Compound & Space group & Method & Formation energy from the elements [eV/atom] & experiment \\
\hline
alpha-P4S4 & C2/c & r2SCAN+rVV10 & -0.16 & P4S4 (phase not stated): formation enthalpy -170.5 kJ/mol (298 K) \\
PtCa$_{2}$ & Fm$\bar{3}$m & DFT-r2SCAN & -0.80 & - \\
HgCu$_{2}$TeI$_{2}$ & Cmc2$_{1}$ & r2SCAN+rVV10 & -0.17 & - \\
Ti$_{2}$PbBaO$_{6}$ & R3m & DFT-r2SCAN & -2.97 & - \\